Calculated properties

Cr2GaC MAX phase (P63/mmc) was studied in OFR2, where its mean density of states in a window of roughly ±0.4 eV centred on E_F equals 0.890 states/eV per atom.

Hg1 Mg2 Te4 Zn1 (Pm, no. 6) was studied in r2SCAN meta-GGA, where its computed max. energy gap near E_F equals 1.032 eV and its computed HOMO-LUMO energy gap ΔE_HL equals 1.032 eV.

Within DFT (PBEsol), Al4 Cu1 Ti1 (I4/mmm, no. 139) is found to have a mean density of states in a window of roughly ±0.4 eV centred on E_F of 0.822 states/eV per atom, a G_H of 43.73 GPa, a Hill-averaged Young's modulus of 111.4 GPa, a C11 of 99.82 GPa, a C12 of 73.84 GPa and a C13 of 54.47 GPa.

Ge2 Ni5 S8 Sb1 (P1, no. 1) (dopants close together) was studied in DFT-LDA, where its mean density of states in a window of roughly ±0.4 eV centred on E_F equals 0.651 states/eV per atom.

Within DFT (PBEsol), a (010) slab of Bi1 In4 (C2/m, no. 12) (4.7 Å thick film) is found to have a surface energy of 0.5 J m⁻².

Cu1 F4 Pb1 (C2/m, no. 12) was studied in DFT (PBEsol), where its V/N equals 15 Å^3/atom.

Sn substituting for Al in GaAl2P2Sb (I-4m2) (1 in 10) was studied in HSE06 hybrid DFT, where its computed max. energy gap near E_F equals 1.203 eV and its computed HOMO-LUMO energy gap ΔE_HL equals 0.000 eV.

A neutral In vacancy (site 2 of 3) in Pd6CuIn5 (C2/m) (24-atom cell) was studied in r2SCAN meta-GGA, where its mean density of states in a window of roughly ±0.4 eV centred on E_F equals 0.364 states/eV per atom.